DFT results

crystal & symmetry & case & theory & remark & result \\
\hline
Ag5SbO4S & P4/nmm & on the lattice of Ag5SbO4Se & revTPSS & - & electronic density of states near the Fermi level (within about 0.4 eV) 0.147 states/eV per atom \\
VMoRh10 & Imm2 & - & r2SCAN & - & electronic density of states near the Fermi level (within about 0.4 eV) 1.035 states/eV per atom \\
monoclinic Ni4AgPdSn8 & C2/m & (001) in-plane biaxial strain of -3%, no out-of-plane cell relaxation & vdW-DF-cx & - & electronic density of states near the Fermi level (within about 0.4 eV) 0.330 states/eV per atom \\
Mg2Pt9Ru & P4/mmm & - & r2SCAN+rVV10 & - & electronic density of states near the Fermi level (within about 0.4 eV) 0.908 states/eV per atom \\
Cu2Ge & Pnma & - & WC & - & electronic density of states near the Fermi level (within about 0.4 eV) 0.301 states/eV per atom \\
monoclinic TaNb2Mo2W6 & Cm & ε_biax = -1% in the (100) plane & r2SCAN+SOC & - & electronic density of states near the Fermi level (within about 0.4 eV) 0.417 states/eV per atom \\
V4AgAuS8 & Cm & at 3 GPa & PBEsol & - & electronic density of states near the Fermi level (within about 0.4 eV) 0.568 states/eV per atom \\
tetragonal Zr4Co3NiSi4 & I-42m & - & PBEsol & - & electronic density of states near the Fermi level (within about 0.4 eV) 1.155 states/eV per atom \\
orthorhombic VO2 & Pbcn & - & LAK & - & electronic density of states near the Fermi level (within about 0.4 eV) 0.269 states/eV per atom; electron spin polarization in an energy window around E_F 99.99 %; largest atomic spin magnetic moment 1.135 μB \\
tetragonal Mo3Co4Ni5 & P4/mmm & in the Fe3Co4Ni5 lattice & PBEsol & - & electronic density of states near the Fermi level (within about 0.4 eV) 1.202 states/eV per atom \\
Ni2GaS3 & Cm & - & TM & - & electronic density of states near the Fermi level (within about 0.4 eV) 0.511 states/eV per atom \\
orthorhombic TiMo3Se6Te2 & Imm2 & at a pressure of 8 GPa & rev-vdW-DF2 & - & electronic density of states near the Fermi level (within about 0.4 eV) 0.413 states/eV per atom \\
hexagonal TaW4TiN6 & P-6m2 & - & r2SCAN & - & electronic density of states near the Fermi level (within about 0.4 eV) 0.401 states/eV per atom \\
C12H8N2Te4 & P-1 & - & optB88-vdW & - & electronic density of states near the Fermi level (within about 0.4 eV) 0.100 states/eV per atom \\
orthorhombic Ti4Ir2Si3Ge & Imma & - & PBEsol & - & electronic density of states near the Fermi level (within about 0.4 eV) 0.562 states/eV per atom; ΔE vs. Amm2 order 3.409 meV per atom \\
Sn4S2Se5Te & P3m1 & - & r2SCAN & - & electronic density of states near the Fermi level (within about 0.4 eV) 0.142 states/eV per atom \\
tetragonal MnPd7 & I4/mmm & - & PBEsol & doubtful & electronic density of states near the Fermi level (within about 0.4 eV) 1.194 states/eV per atom \\
tetragonal Sc2TiN3 & I4/mmm & - & HSE06 & - & electronic density of states near the Fermi level (within about 0.4 eV) 0.190 states/eV per atom \\
orthorhombic Cd2SnSTeSe & Cmcm & - & mTASK & - & electronic density of states near the Fermi level (within about 0.4 eV) 0.137 states/eV per atom \\
trigonal Ti3MoIr2 & P-3m1 & - & BEEF-vdW & - & electronic density of states near the Fermi level (within about 0.4 eV) 0.377 states/eV per atom \\
ZrNbCu2Sn4 & Cm & at 4 GPa & PBEsol & - & electronic density of states near the Fermi level (within about 0.4 eV) 0.323 states/eV per atom \\
trigonal Sc9Al3N2 & P-3m1 & ε_biax = +3% in the (0001) plane & r2SCAN & - & electronic density of states near the Fermi level (within about 0.4 eV) 0.803 states/eV per atom; elastic strain energy 21.45 meV per atom; mean in-plane normal stress in the tension-positive convention 5.879 GPa \\
TaW3S8 & P-6m2 & on the lattice of TaW3Se8 & N12 & doubtful & electronic density of states near the Fermi level (within about 0.4 eV) 0.198 states/eV per atom \\
tetragonal Y4IrNi3 & I4/mmm & - & r2SCAN+rVV10 & - & electronic density of states near the Fermi level (within about 0.4 eV) 0.600 states/eV per atom \\
Hf3ZrC2 & Pm & - & OFR2 & - & electronic density of states near the Fermi level (within about 0.4 eV) 0.554 states/eV per atom \\
orthorhombic ScMnSn & Pnma & - & PBEsol & - & electronic density of states near the Fermi level (within about 0.4 eV) 0.885 states/eV per atom; largest atomic spin magnetic moment 3.156 μB \\
Hg5Sn2S7 & C2/m & at 2 GPa & mTASK & - & electronic density of states near the Fermi level (within about 0.4 eV) 0.219 states/eV per atom \\
rhombohedral Hf2Zr2TiS10 & R3m & - & PBEsol & - & electronic density of states near the Fermi level (within about 0.4 eV) 0.325 states/eV per atom \\
Rh3Ni3Ru2Al8 & P4/mmm & -0.5% biaxial strain in the (001) plane & HISS & - & electronic density of states near the Fermi level (within about 0.4 eV) 0.209 states/eV per atom; elastic strain energy 0.752 meV per atom; mean in-plane normal stress in the tension-positive convention -2.026 GPa \\
Mn3PtN & P-4m2 & - & PBEsol & - & electronic density of states near the Fermi level (within about 0.4 eV) 0.822 states/eV per atom; largest atomic spin magnetic moment 2.817 μB; orbital magnetic moment μ_L of the most magnetic species 0.025 μB; Hill-averaged shear modulus G_H 104.4 GPa; Young's modulus (Voigt–Reuss–Hill average) 262.4 GPa; C11 348.2 GPa \\
orthorhombic VPdPt & Pmmn & - & r2SCAN & - & electronic density of states near the Fermi level (within about 0.4 eV) 0.734 states/eV per atom; ΔE vs. Pmmm order 1.639 meV per atom \\
trigonal TiW3S4Se4 & P3m1 & - & optB88-vdW & - & electronic density of states near the Fermi level (within about 0.4 eV) 0.137 states/eV per atom \\